We ran r2SCAN+U on Co2BiAgF8 [Cmmm] and found that its mean Bader charge on silver atoms is 0.79 e, its mean Bader charge on bismuth atoms is 2.25 e, its mean Bader charge on cobalt atoms is 1.56 e and its mean Bader charge on fluorine atoms is -0.77 e. We ran r2SCAN on Ir2Ni8Cr [C2/m] and found that its mean Bader charge on chromium atoms is 0.87 e, its mean Bader charge on nickel atoms is -0.01 e and its mean Bader charge on iridium atoms is -0.39 e. When Nb4MnRu3 [P4/mmm] is calculated with r2SCAN, the mean Bader charge on niobium atoms is 1.03 e, the mean Bader charge on manganese atoms is -0.66 e and the mean Bader charge on ruthenium atoms is -1.15 e. When Al9Nb2Y3 [Immm] is calculated with r2SCAN, the mean Bader charge on yttrium atoms is 1.54 e, the mean Bader charge on niobium atoms is -0.25 e and the mean Bader charge on aluminum atoms is -0.46 e. When AgPd2Ca3 [Cmmm] is calculated with r2SCAN, the mean Bader charge on calcium atoms is 1.34 e, the mean Bader charge on palladium atoms is -1.46 e and the mean Bader charge on silver atoms is -1.09 e. We ran r2SCAN+U on RaFe2(PO4)2 [P-1] and found that its mean Bader charge on radium atoms is 1.74 e, its mean Bader charge on iron atoms is 1.51 e, its mean Bader charge on phosphorus atoms is 3.85 e and its mean Bader charge on oxygen atoms is -1.56 e. We ran r2SCAN+rVV10 on C5H10Cl3MoO2 [P-1] and found that its mean Bader charge on molybdenum atoms is 2.29 e, its mean Bader charge on hydrogen atoms is 0.05 e, its mean Bader charge on carbon atoms is 0.17 e, its mean Bader charge on oxygen atoms is -0.96 e and its mean Bader charge on chlorine atoms is -0.56 e. We ran r2SCAN on AlBaH4I [C2/m] and found that its mean Bader charge on barium atoms is 1.53 e, its mean Bader charge on aluminum atoms is 2.30 e, its mean Bader charge on hydrogen atoms is -0.77 e and its mean Bader charge on iodine atoms is -0.74 e. When Mn4VNb3 [P4/mmm] is calculated with r2SCAN, the mean Bader charge on niobium atoms is 0.62 e, the mean Bader charge on vanadium atoms is 0.56 e and the mean Bader charge on manganese atoms is -0.60 e. We ran r2SCAN on MgY2Ca [P4/mmm] and found that its mean Bader charge on calcium atoms is 1.10 e, its mean Bader charge on yttrium atoms is 0.16 e and its mean Bader charge on magnesium atoms is -1.42 e. We ran r2SCAN on Sn3NiY2 [Cm] and found that its mean Bader charge on yttrium atoms is 1.54 e, its mean Bader charge on nickel atoms is -0.78 e and its mean Bader charge on tin atoms is -0.77 e. We ran r2SCAN+U+rVV10 on V2RbCsCl8 [R-3] and found that its mean Bader charge on cesium atoms is 0.89 e, its mean Bader charge on rubidium atoms is 0.89 e, its mean Bader charge on vanadium atoms is 1.73 e and its mean Bader charge on chlorine atoms is -0.66 e.